Simulation summary

We ran vdW-DF3-opt2 on AgBiSTe in R3m, rhombohedral and found that its calculated smallest valence-to-conduction band gap at the same k-point is 1.248 eV.
When MgS₂Se₄Zn₅ in Cm, monoclinic (ε_[001] = -0.5%, uniaxial) is calculated with HSE03, the calculated smallest valence-to-conduction band gap at the same k-point is 2.546 eV.